Task: estimate the LDA result for ordered Ga₀.₇₅Al₀.₂₅P₀.₂₅As₀.₇₅ (No. 38) (-0.8% axial strain in the [010] direction).
Answer: electron band mass 0.07 m₀

Task: estimate the MACE-MPA-0 (machine-learned potential) result for Li₉Sn₄ (No. 194).
Answer: V/N 19.0 Å³ per atom